Calculations on an ordered monolayer of the carboxylic acid C13H10O2 (R-COOH → RCOO* + H*, R = biphenyl-4-yl, H* on a surface anion) on bare monoclinic HfO2(001) (2.53 molecules per nm², 2 per cell) with BEEF-vdW on rev-vdW-DF2 geometries (remark: this kind of calculation missed its lab check; such changes were mostly too negative; the surface may rebuild to a lower form; includes a rearrangement of the surface) yield a Φ_coated − Φ_uncoated (step in E_vac at zero band bending) of -1.81 eV.

Calculations on a nitrogen vacancy adjacent to aluminum-site gallium (V(N)–Ga(Al)) in wurtzite AlN [No. 186] (N↑ − N↓ equivalent to 0 μB at q = -1 and 1 μB at q = -2, higher-lying local minimum at q = -1) with HSE06 yield a (2-/-) CTL above the VBM of 5.17 eV and a (2-/-) CTL below the CBM of 0.42 eV.